DFT results

When W$_2$Si(010) surface in #70 (4.2 Å thick film) is calculated with DFT (PBEsol), the work function Φ is 4.27 eV. We ran r2SCAN meta-GGA on Mo-site Nb in ordered W$_{0.75}$Mo$_{0.25}$ in #12 (1-in-8 replacement) and found that its substitutional energy is -0.36 eV. When Al$_2$BAs$_3$ in #44 is calculated with DFT-LDA, the theoretical width of the largest electronic gap close to E$_F$ is 0.801 eV and the theoretical HOMO-LUMO gap is 0.801 eV. We ran MS2 on K$_2$Cu$_2$SiC$_3$ in #107 and found that its orientationally averaged effective hole mass (harmonic average) is 1.042 mₑ.